When the (110) surface of rock-salt LiCl in Fm-3m (14.3 Å film) is calculated with LAK (remark: doubtful: it includes the strain energy of another functional's geometry), the surface energy per unit area is 0.43 J/m2.
We ran GGA-PBEsol on a (101) slab of ThCr2Si2-type Rh2BaAs2 in I4/mmm, no. 139 (film thickness 7.7 Å) and found that its surface energy per unit area is 0.90 J/m2.
We ran PET-OMat-S (machine-learned potential) on a (100) slab of Si5CGe4 in Imm2, no. 44 (film thickness 3.7 Å) and found that its surface energy per unit area is 0.85 J/m2.
When a (001) slab of BaTeO3 in P21/m, no. 11 (film thickness 13.5 Å) is calculated with GGA-PBEsol, the surface energy per unit area is 0.19 J/m2.
We ran GGA-PBE on a (001) slab of B20 ReSi (film thickness 4.8 Å) (remark: doubtful: it includes the strain energy of another functional's geometry) and found that its surface energy per unit area is 1.99 J/m2.
When a (100) slab of PdIr2 in I4/mmm, no. 139 (film thickness 4.1 Å) is calculated with GGA-PBEsol (remark: doubtful: it includes the strain energy of another functional's geometry), the surface energy per unit area is 2.86 J/m2.
When a (010) slab of ordered Ge0.5Si0.5O2 in P21/c, no. 14 (film thickness 8.6 Å) is calculated with LDA (remark: doubtful: it includes the strain energy of another functional's geometry), the surface energy per unit area is 1.46 J/m2.
When a (11-20) slab of hexagonal La2O3 in P-3m1, no. 164 (film thickness 7.8 Å) is calculated with SevenNet-0 (machine-learned potential), the surface energy per unit area is 0.87 J/m2.
When a (110) slab of CrTiN2 in P4/mmm, no. 123 (film thickness 8.3 Å) is calculated with GGA-PBE (remark: doubtful: it includes the strain energy of another functional's geometry), the surface energy per unit area is 1.17 J/m2.
We ran PET-OMat-S (machine-learned potential) on a (110) slab of AlGaMnCr3 in P4mm, no. 99 (film thickness 4.1 Å) and found that its surface energy per unit area is 1.92 J/m2.
When a (110) slab of ordered CuHg0.5Zn0.5 in Pmmm, no. 47 (film thickness 6.4 Å) is calculated with PET-MAD-S 1.6 (machine-learned potential), the surface energy per unit area is 0.92 J/m2.
When the (100) surface of BaHCl in P4/nmm (8.8 Å film) is calculated with rSCAN (remark: doubtful: it includes the strain energy of another functional's geometry), the surface energy per unit area is 0.47 J/m2.
When a (11-20) slab of CdPb3Te4 in R-3m, no. 166 (film thickness 9.0 Å) is calculated with MACE-MPA-0 (machine-learned potential), the surface energy per unit area is 0.13 J/m2.
When the (100) surface of Hf3ZrTi2N6 in C2/m (4.7 Å film) is calculated with SevenNet-0 (machine-learned potential), the surface energy per unit area is 2.53 J/m2.
When the (100) surface of PdNiGeSi in Pmn21 (3.4 Å film) is calculated with SevenNet-0 (machine-learned potential), the surface energy per unit area is 0.92 J/m2.
When a (010) slab of MoTi in Cmmm, no. 65 (film thickness 16.4 Å) is calculated with r²SCAN, the surface energy per unit area is 2.33 J/m2.
When a (100) slab of AlNaSi in P4/nmm, no. 129 (film thickness 6.1 Å) is calculated with r²SCAN (remark: doubtful: it includes the strain energy of another functional's geometry), the surface energy per unit area is 0.77 J/m2.
We ran GGA-PBE on a (11-20) slab of ordered Cd0.5Hg0.5Te in R3m, no. 160 (film thickness 9.2 Å) (remark: doubtful: it includes the strain energy of another functional's geometry) and found that its surface energy per unit area is 0.14 J/m2.
When a (100) slab of MoAs2 in C2/m, no. 12 (film thickness 3.9 Å) is calculated with GGA-PBEsol, the surface energy per unit area is 1.36 J/m2.
We ran GGA-PBE on a (110) slab of ordered Mg0.5Cd0.5 in Pmma, no. 51 (film thickness 8.2 Å) and found that its surface energy per unit area is 0.52 J/m2.
We ran GGA-PBEsol on a (110) slab of B1 AlN (film thickness 4.3 Å) and found that its surface energy per unit area is 3.69 J/m2.
When a (010) slab of Ta3CN2 in Amm2, no. 38 (film thickness 13.7 Å) is calculated with GGA-PBE (remark: doubtful: it includes the strain energy of another functional's geometry), the surface energy per unit area is 3.28 J/m2.
We ran rSCAN on a (010) slab of Ge2Sc2SeTe4 in Cm, no. 8 (film thickness 11.5 Å) (remark: doubtful: it includes the strain energy of another functional's geometry) and found that its surface energy per unit area is 0.16 J/m2.
When a (10-10) slab of Sn3CuAu2 in P-3m1, no. 164 (film thickness 3.7 Å) is calculated with GGA-PBEsol, the surface energy per unit area is 0.67 J/m2.